Within RPBE, NO on Ir(111) bearing a (2×2) quarter layer of O at fcc sites (molecularly adsorbed at 0.98 per nm²) is found to have a min. d(N–Ir), adsorbate N to surface Ir of 1.77 angstrom.